According to RPBE//r²SCAN+rVV10, the reaction SiH3CH3(g) → SiH2CH3* + H* (dissociative adsorption) at the two atoms of one dimer (bare Ge and bare Ge) on clean Si(001)-2×1 terminated by a monolayer of Ge (surface cell area 2.36 nm²) (remark: not checked against measurements) has a pre-reaction adsorption energy, negative when bound of 0.15 eV and a reaction energy relative to the separated reactants of -0.86 eV.